DFT results

Formula & Symmetry & Method & Remark & Enthalpy of mixing ΔH$_{mix}$ from the Pm-3n end members V$_{3}$Ga and Nb$_{3}$Ga [meV per atom] \\
\hline
tetragonal intermetallic NbV$_{5}$Ga$_{2}$ & P-4m2 & GGA-PBEsol & doubtful: it includes the strain energy of another functional's geometry & 21.97 \\